First-principles data

Ti2IrRh5 intermetallic [I4/mmm] | DFT (PBEsol) | density of states within about 0.4 eV of the Fermi level: 0.863 states/eV per atom | energy of mixing from TiIr3 and TiRh3 in the Pm-3m structure: -2.256 meV/atom